First-principles data

SrAg2SiF8 in P2/m | r²SCAN | C44: 9.7 GPa | C55: 10.7 GPa | C66: 14.0 GPa | C15: -7.8 GPa | C25: -2.3 GPa | C35: -12.1 GPa